Crystal & Case & Functional & Remark & Result \\
\hline
amorphous In-Ga-Zn-O (In:Ga:Zn = 2:1:1) & In atom (bonded to 5 O at 2.08 to 2.24 Å), defect-free, quenched sample 4 & r2SCAN & such values missed their lab check, which had only other elements; a learned potential made the glass & ¹¹⁵In C_Q 356 MHz; EFG asymmetry parameter η 0.68 \\
amorphous InGaZnO4 (cooled at 270 K/ps) & In atom (with a share of the trapped electrons; neighbours O at 2.07, 2.30 and 2.56 Å; H at 2.07 Å; nearest metal In at 2.84 Å; 1.93 Å from the defect) at an O vacancy holding one H (charge -1; as H on metal; the missing O was bonded to 2 In and 1 Zn; nearest metals In at 1.9 Å, In at 2.0 Å, In at 2.6 Å, Ga at 3.2 Å and Ga at 3.3 Å) & r2SCAN & such values missed their lab check, which had only other elements; a learned potential made the glass; metals trap two of the electrons, and in HSE06 such forms are almost never as stable as charge +1; includes a lasting rearrangement of the glass & ¹¹⁵In C_Q -477 MHz; EFG asymmetry parameter η 0.17 \\
amorphous In-Ga-Zn-O (In:Ga:Zn = 5:1:3) & In atom (bonded to 5 O at 2.10 to 2.14 Å), defect-free, quenched sample 3 & r2SCAN with semicore states & such values missed their lab check, which had only other elements; a learned potential made the glass & ¹¹⁵In C_Q 189 MHz \\
amorphous In-Ga-Zn-O (In:Ga:Zn = 3:1:1) & In atom (bonded to 5 O at 2.07 to 2.22 Å) (the lower in coupling of 2 such), defect-free, quenched sample 2 & HSE06 on r2SCAN geometries & such values missed their lab check, which had only other elements; a learned potential made the glass & ¹¹⁵In C_Q 165 MHz \\
non-crystalline In2O3 & In atom (bonded to 6 O; 2.71 Å from the defect) at interstitial H (charge +1; as a hydroxyl; nearest metals In at 2.7 Å, In at 2.7 Å, In at 2.8 Å, In at 3.1 Å and In at 3.3 Å) & LAK on r2SCAN geometries & such values missed their lab check, which had only other elements; a learned potential made the glass; includes a lasting rearrangement of the glass & ¹¹⁵In C_Q -117 MHz \\
amorphous In-Ga-Zn oxide (In:Ga:Zn = 10:1:1) & In atom (bonded to 4 O; to 5 O without the defect; 3.94 Å from the defect) at an O vacancy holding one H (charge -1; as H on metal; the missing O was bonded to 3 In; nearest metals In at 2.1 Å, In at 2.1 Å, In at 3.1 Å, In at 3.6 Å and Ga at 3.7 Å) & HSE06 on r2SCAN geometries & such values missed their lab check, which had only other elements; a learned potential made the glass; it may ionize in a larger cell; metals trap two of the electrons, and in HSE06 such forms are almost never as stable as charge +1; includes a lasting rearrangement of the glass & ¹¹⁵In C_Q -178 MHz \\
amorphous In-Ga-Zn-O (In:Ga:Zn = 2:3:1) & In atom (bonded to 5 O at 2.04 to 2.20 Å), defect-free, quenched sample 1 & LAK on r2SCAN geometries & such values missed their lab check, which had only other elements; a learned potential made the glass & ¹¹⁵In C_Q 257 MHz \\
indium zinc oxide (amorphous, 1 In per 1 Zn) & In atom (bonded to 5 O; 3.73 Å from the defect) at interstitial H (charge -1; as H on metal; nearest metals Zn at 1.6 Å, In at 2.1 Å, In at 2.3 Å, Zn at 2.6 Å and Zn at 3.1 Å) & HSE06 on r2SCAN geometries & such values missed their lab check, which had only other elements; a learned potential made the glass; usually not the lowest form at this charge; includes a lasting rearrangement of the glass & ¹¹⁵In C_Q 228 MHz \\
amorphous In-Ga oxide (In:Ga = 2:1) & In atom (bonded to 7 O; to 6 O without the defect; 3.98 Å from the defect) at an O vacancy (charge 0; the missing O was bonded to 2 In and 1 Ga; nearest metals In at 1.5 Å, In at 1.8 Å, Ga at 1.9 Å, Ga at 3.5 Å and In at 3.6 Å) & r2SCAN & such values missed their lab check, which had only other elements; a learned potential made the glass & ¹¹⁵In C_Q -251 MHz; EFG asymmetry parameter η 0.66 \\
amorphous In-Ga oxide (In:Ga = 1:2) & In atom (bonded to 6 O; 2.82 Å from the defect) at interstitial H (charge -1; as a hydroxyl; nearest metals In at 2.6 Å, In at 2.8 Å, Ga at 2.9 Å, Ga at 3.0 Å and Ga at 3.4 Å) & r2SCAN & such values missed their lab check, which had only other elements; a learned potential made the glass; metals trap two of the electrons, and in HSE06 such forms are almost never as stable as charge +1 & ¹¹⁵In C_Q 167 MHz; EFG asymmetry parameter η 0.14 \\
amorphous In-Ga-Zn-O (In:Ga:Zn = 4:1:1) & In atom (bonded to 6 O at 2.10 to 2.28 Å), defect-free, quenched sample 4 & r2SCAN with semicore states & such values missed their lab check, which had only other elements; a learned potential made the glass & ¹¹⁵In C_Q -218 MHz \\
amorphous In-Ga-Zn-O (In:Ga:Zn = 2:1:3) & In atom (bonded to 5 O; 3.68 Å from the defect) at an O vacancy (charge +2; the missing O was bonded to 2 In and 1 Zn; nearest metals Zn at 2.1 Å, In at 2.2 Å, In at 2.3 Å, In at 3.3 Å and Zn at 3.5 Å) & HSE06 on r2SCAN geometries & such values missed their lab check, which had only other elements; a learned potential made the glass & ¹¹⁵In C_Q 104 MHz \\
amorphous In-Ga-Zn-O (In:Ga:Zn = 5:1:6) & In atom (bonded to 5 O; 2.82 Å from the defect) at interstitial H (charge +1; as a hydroxyl; nearest metals In at 2.6 Å, In at 2.6 Å, In at 2.7 Å, In at 2.8 Å and Zn at 3.5 Å) & LAK on r2SCAN geometries & such values missed their lab check, which had only other elements; a learned potential made the glass; includes a lasting rearrangement of the glass & ¹¹⁵In C_Q 193 MHz \\
amorphous In-Ga-Zn-O (In:Ga:Zn = 2:2:1) & In atom (bonded to 6 O; 2.63 Å from the defect) at interstitial H (charge +1; as a hydroxyl; nearest metals In at 2.3 Å, Ga at 2.6 Å, In at 2.6 Å, In at 2.7 Å and Ga at 2.9 Å) & LAK on r2SCAN geometries & such values missed their lab check, which had only other elements; a learned potential made the glass & ¹¹⁵In C_Q -196 MHz \\
amorphous In-Ga-Zn-O (In:Ga:Zn = 1:3:6) & In atom (bonded to 6 O at 2.10 to 2.34 Å), defect-free, quenched sample 1 & r2SCAN & such values missed their lab check, which had only other elements; a learned potential made the glass & ¹¹⁵In C_Q -163 MHz; EFG asymmetry parameter η 0.72 \\
amorphous In-Ga oxide (In:Ga = 1:5) & In atom (bonded to 5 O; 3.73 Å from the defect) at an O vacancy (charge +2; the missing O was bonded to 1 In and 3 Ga; nearest metals In at 2.0 Å, Ga at 2.2 Å, Ga at 2.4 Å, Ga at 2.8 Å and Ga at 3.3 Å) & HSE06 on r2SCAN geometries & such values missed their lab check, which had only other elements; a learned potential made the glass; includes a lasting rearrangement of the glass & ¹¹⁵In C_Q 150 MHz \\